First-principles data

Within r2SCAN, an H atom (no metal; nearest O at 1.99 and 2.55 Å; H at 0.774 Å) at an O vacancy holding two H (charge +1; as H2; the missing O was bonded to 2 In and 1 Ga; nearest metals In at 2.1 Å, Ga at 2.3 Å, In at 3.0 Å, Ga at 3.7 Å and Ga at 3.8 Å) in glassy InGaZnO4 (remark: not checked against measurements; a learned potential made the glass; it may ionize in a larger cell; this form is never the stable one in HSE06) is found to have an isotropic ¹H HFCC of 94 MHz, a weakest principal hyperfine coupling to the hydrogen-1 nucleus of 92.0 MHz, a ¹H hyperfine coupling tensor principal component (intermediate in magnitude) of 93.0 MHz and a strongest principal hyperfine coupling to the hydrogen-1 nucleus of 97.0 MHz.

Within LAK on r²SCAN geometries, an H atom (nearest O at 0.978 and 2.61 Å; its O has Ga at 1.89 Å (which has 4 O), Ga at 2.11 Å (5 O)) at interstitial H (charge 0; as a hydroxyl; nearest metals Ga at 2.4 Å, Ga at 2.6 Å, Ga at 2.6 Å, Ga at 3.2 Å and Ga at 3.2 Å) in amorphous Ga2O3 (remark: not checked against measurements; a learned potential made the glass; this form is never the stable one in HSE06) is found to have an isotropic ¹H HFCC of -16.7 MHz, a weakest principal hyperfine coupling to the hydrogen-1 nucleus of 5.6 MHz, a ¹H hyperfine coupling tensor principal component (intermediate in magnitude) of -22.6 MHz and a strongest principal hyperfine coupling to the hydrogen-1 nucleus of -33.2 MHz.

Within r2SCAN, an H atom (neighbours Zn at 1.84 Å (which has 4 O), In at 2.31 Å (5 O); nearest O at 2.17 and 2.40 Å) with the most spin in its sphere at interstitial H (charge 0; as H on metal; nearest metals Zn at 1.8 Å, In at 2.3 Å, In at 2.8 Å, Zn at 3.0 Å and Ga at 3.1 Å) in amorphous InGaZnO_x (In/Ga/Zn molar ratio 3/1/2) (remark: a learned potential made the glass; the structure isn't a minimum in HSE06; this form is never the stable one in HSE06) is found to have an isotropic ¹H HFCC of 1025 MHz, a weakest principal hyperfine coupling to the hydrogen-1 nucleus of 1021 MHz, a ¹H hyperfine coupling tensor principal component (intermediate in magnitude) of 1024 MHz and a strongest principal hyperfine coupling to the hydrogen-1 nucleus of 1029 MHz.

Within LAK on r²SCAN geometries, an H atom (neighbours Ga at 1.56 Å (which has 3 O), Zn at 1.98 Å (4 O), Zn at 2.03 Å (4 O); nearest O at 2.36 and 2.45 Å) at an O vacancy holding one H (charge 0; as H on metal; the missing O was bonded to 2 Ga and 2 Zn; nearest metals Zn at 1.8 Å, Ga at 1.9 Å, Zn at 2.2 Å, Ga at 2.3 Å and Ga at 3.2 Å) in amorphous Ga-Zn oxide (Ga:Zn = 5:1) (remark: not checked against measurements; a learned potential made the glass; this form is never the stable one in HSE06) is found to have an isotropic ¹H HFCC of 9.9 MHz, a weakest principal hyperfine coupling to the hydrogen-1 nucleus of 8.7 MHz, a ¹H hyperfine coupling tensor principal component (intermediate in magnitude) of 9.3 MHz and a strongest principal hyperfine coupling to the hydrogen-1 nucleus of 11.9 MHz.

Within r2SCAN, an H atom (neighbours Zn at 1.77 Å (which has 3 O), Zn at 1.87 Å (4 O); nearest O at 2.51 and 2.60 Å) with the most spin in its sphere at interstitial H (charge 0; as H on metal; nearest metals Zn at 1.8 Å, Zn at 1.9 Å, Zn at 3.0 Å, Ga at 3.2 Å and Zn at 3.3 Å) in amorphous Ga-Zn oxide (Ga:Zn = 1:1) (remark: a learned potential made the glass; the structure isn't a minimum in HSE06; this form is never the stable one in HSE06) is found to have an isotropic ¹H HFCC of 733 MHz, a weakest principal hyperfine coupling to the hydrogen-1 nucleus of 732 MHz, a ¹H hyperfine coupling tensor principal component (intermediate in magnitude) of 733 MHz and a strongest principal hyperfine coupling to the hydrogen-1 nucleus of 736 MHz.

Within LAK on r²SCAN geometries, an H atom (neighbours Zn at 1.74 Å (which has 3 O), Zn at 1.75 Å (3 O); nearest O at 2.42 and 2.45 Å) with the most spin in its sphere at interstitial H (charge 0; as H on metal; nearest metals Zn at 1.7 Å, Zn at 1.7 Å, Ga at 2.8 Å, Zn at 2.8 Å and Zn at 3.1 Å) in amorphous InGaZnO_x (In/Ga/Zn molar ratio 1/3/6) (remark: a learned potential made the glass; the structure isn't a minimum in HSE06; this form is never the stable one in HSE06) is found to have an isotropic ¹H HFCC of 627 MHz, a weakest principal hyperfine coupling to the hydrogen-1 nucleus of 625 MHz, a ¹H hyperfine coupling tensor principal component (intermediate in magnitude) of 626 MHz and a strongest principal hyperfine coupling to the hydrogen-1 nucleus of 630 MHz.

Within LAK on r²SCAN geometries, an H atom (neighbours Ga at 1.75 Å (which has 4 O), Ga at 1.87 Å (4 O); nearest O at 2.56 and 2.60 Å) at an O vacancy holding one H (charge 0; as H on metal; the missing O was bonded to 2 In and 1 Ga; nearest metals Ga at 1.6 Å, In at 1.8 Å, In at 3.2 Å, Ga at 3.2 Å and Zn at 3.5 Å) in amorphous InGaZnO_x (In/Ga/Zn molar ratio 2/1/2) (remark: not checked against measurements; a learned potential made the glass; this form is never the stable one in HSE06) is found to have an isotropic ¹H HFCC of 106 MHz, a weakest principal hyperfine coupling to the hydrogen-1 nucleus of 102 MHz, a ¹H hyperfine coupling tensor principal component (intermediate in magnitude) of 103 MHz and a strongest principal hyperfine coupling to the hydrogen-1 nucleus of 112 MHz.

Within HSE06 on r²SCAN geometries, an H atom (neighbours Zn at 1.79 Å (which has 4 O), In at 1.96 Å (5 O); nearest O at 2.33 and 2.41 Å) with the most spin in its sphere at interstitial H (charge 0; as H on metal; nearest metals Zn at 1.8 Å, In at 2.0 Å, In at 2.7 Å, Zn at 2.9 Å and Zn at 3.6 Å) in amorphous InGaZnO_x (In/Ga/Zn molar ratio 5/1/3) (remark: a learned potential made the glass; the structure isn't a minimum in HSE06; this form is never the stable one in HSE06) is found to have an isotropic ¹H HFCC of 820 MHz, a weakest principal hyperfine coupling to the hydrogen-1 nucleus of 816 MHz, a ¹H hyperfine coupling tensor principal component (intermediate in magnitude) of 818 MHz and a strongest principal hyperfine coupling to the hydrogen-1 nucleus of 825 MHz.

Within r2SCAN, an H atom (neighbours Zn at 1.67 Å (which has 4 O), Zn at 1.74 Å (3 O); nearest O at 2.39 and 2.40 Å) with the most spin in its sphere at interstitial H (charge 0; as H on metal; nearest metals Zn at 1.7 Å, Zn at 1.7 Å, Zn at 2.4 Å, Zn at 2.5 Å and Zn at 2.9 Å) in non-crystalline In-Zn oxide of metal composition In:Zn = 1:5 (remark: a learned potential made the glass; the structure isn't a minimum in HSE06; this form is never the stable one in HSE06) is found to have an isotropic ¹H HFCC of 633 MHz, a weakest principal hyperfine coupling to the hydrogen-1 nucleus of 632 MHz, a ¹H hyperfine coupling tensor principal component (intermediate in magnitude) of 633 MHz and a strongest principal hyperfine coupling to the hydrogen-1 nucleus of 634 MHz.

Within LAK on r²SCAN geometries, an H atom (neighbours Ga at 1.57 Å (which has 3 O), In at 2.10 Å (5 O); nearest O at 2.56 and 2.56 Å) at an O vacancy holding one H (charge 0; as H on metal; the missing O was bonded to 1 In and 2 Ga; nearest metals Ga at 1.8 Å, In at 2.1 Å, Ga at 2.7 Å, Ga at 3.5 Å and Ga at 3.6 Å) in non-crystalline In-Ga oxide of metal composition In:Ga = 1:5 (remark: not checked against measurements; a learned potential made the glass; it may ionize in a larger cell; this form is never the stable one in HSE06) is found to have an isotropic ¹H HFCC of 13.7 MHz, a weakest principal hyperfine coupling to the hydrogen-1 nucleus of 12.7 MHz, a ¹H hyperfine coupling tensor principal component (intermediate in magnitude) of 12.9 MHz and a strongest principal hyperfine coupling to the hydrogen-1 nucleus of 15.5 MHz.

An H atom (neighbours Ga at 1.55 Å (which has 3 O); nearest O at 2.74 and 2.85 Å) at an O vacancy holding one H (charge 0; as H on metal; the missing O was bonded to 2 Ga and 2 Zn; nearest metals Ga at 1.8 Å, Zn at 2.6 Å, Zn at 2.8 Å, Zn at 3.3 Å and Ga at 3.4 Å) in non-crystalline Ga-Zn oxide of metal composition Ga:Zn = 1:2 was studied in LAK on r²SCAN geometries (remark: not checked against measurements; a learned potential made the glass; this form is never the stable one in HSE06), where its isotropic ¹H HFCC equals 6.5 MHz, its weakest principal hyperfine coupling to the hydrogen-1 nucleus equals 4.7 MHz, its ¹H hyperfine coupling tensor principal component (intermediate in magnitude) equals 5.3 MHz and its strongest principal hyperfine coupling to the hydrogen-1 nucleus equals 9.5 MHz.

An H atom (neighbours Ga at 1.55 Å (which has 3 O); nearest O at 2.48 and 2.49 Å) at an O vacancy holding one H (charge 0; as H on metal; the missing O was bonded to 2 Ga and 1 Zn; nearest metals Zn at 1.4 Å, Ga at 1.9 Å, Ga at 2.3 Å, Zn at 3.1 Å and Zn at 3.7 Å) in amorphous InGaZnO_x (In/Ga/Zn molar ratio 1/3/2) was studied in LAK on r²SCAN geometries (remark: not checked against measurements; a learned potential made the glass; this form is never the stable one in HSE06), where its isotropic ¹H HFCC equals 1.2 MHz, its weakest principal hyperfine coupling to the hydrogen-1 nucleus equals 0.3 MHz, its ¹H hyperfine coupling tensor principal component (intermediate in magnitude) equals 0.4 MHz and its strongest principal hyperfine coupling to the hydrogen-1 nucleus equals 2.8 MHz.

An H atom (neighbours Zn at 1.72 Å (which has 3 O), Zn at 1.76 Å (4 O); nearest O at 2.41 and 2.44 Å) at interstitial H (charge 0; as H on metal; nearest metals Zn at 1.7 Å, Zn at 1.8 Å, Ga at 3.1 Å, Ga at 3.2 Å and Zn at 3.7 Å) in amorphous InGaZnO_x (In/Ga/Zn molar ratio 1/1/4) was studied in LAK on r²SCAN geometries (remark: a learned potential made the glass; the structure isn't a minimum in HSE06; this form is never the stable one in HSE06), where its isotropic ¹H HFCC equals 617 MHz, its weakest principal hyperfine coupling to the hydrogen-1 nucleus equals 615 MHz, its ¹H hyperfine coupling tensor principal component (intermediate in magnitude) equals 616 MHz and its strongest principal hyperfine coupling to the hydrogen-1 nucleus equals 620 MHz.

Within HSE06 on r²SCAN geometries, an H atom (neighbours Zn at 1.71 Å (which has 4 O), Zn at 2.13 Å (4 O); nearest O at 2.48 and 2.51 Å) with the most spin in its sphere at interstitial H (charge 0; as H on metal; nearest metals Zn at 1.7 Å, Zn at 2.1 Å, Zn at 2.5 Å, Zn at 2.8 Å and Zn at 3.1 Å) in non-crystalline In-Zn oxide of metal composition In:Zn = 1:3 (remark: a learned potential made the glass; the structure isn't a minimum in HSE06; this form is never the stable one in HSE06) is found to have an isotropic ¹H HFCC of 920 MHz, a weakest principal hyperfine coupling to the hydrogen-1 nucleus of 918 MHz, a ¹H hyperfine coupling tensor principal component (intermediate in magnitude) of 920 MHz and a strongest principal hyperfine coupling to the hydrogen-1 nucleus of 921 MHz.

Within LAK on r²SCAN geometries, an H atom (neighbours In at 1.95 Å (which has 4 O), In at 2.03 Å (6 O); nearest O at 2.60 and 2.66 Å) at an O vacancy holding one H (charge 0; as H on metal; the missing O was bonded to 3 In and 1 Zn; nearest metals In at 1.8 Å, Zn at 2.1 Å, In at 2.2 Å, In at 2.4 Å and Ga at 3.3 Å) in amorphous InGaZnO_x (In/Ga/Zn molar ratio 2/1/1) (remark: not checked against measurements; a learned potential made the glass; it may ionize in a larger cell; this form is never the stable one in HSE06) is found to have an isotropic ¹H HFCC of 215 MHz, a weakest principal hyperfine coupling to the hydrogen-1 nucleus of 213 MHz, a ¹H hyperfine coupling tensor principal component (intermediate in magnitude) of 214 MHz and a strongest principal hyperfine coupling to the hydrogen-1 nucleus of 217 MHz.

An H atom (neighbours Ga at 1.60 Å (which has 3 O), Ga at 2.20 Å (3 O), In at 2.23 Å (4 O); nearest O at 2.65 and 2.69 Å) at an O vacancy holding one H (charge 0; as H on metal; the missing O was bonded to 1 In, 2 Ga and 1 Zn; nearest metals Ga at 1.7 Å, In at 1.8 Å, Ga at 2.1 Å, Zn at 2.6 Å and Zn at 3.6 Å) in amorphous InGaZnO_x (In/Ga/Zn molar ratio 1/2/1) was studied in r2SCAN (remark: not checked against measurements; a learned potential made the glass; this form is never the stable one in HSE06), where its isotropic ¹H HFCC equals 122 MHz, its weakest principal hyperfine coupling to the hydrogen-1 nucleus equals 114 MHz, its ¹H hyperfine coupling tensor principal component (intermediate in magnitude) equals 115 MHz and its strongest principal hyperfine coupling to the hydrogen-1 nucleus equals 137 MHz.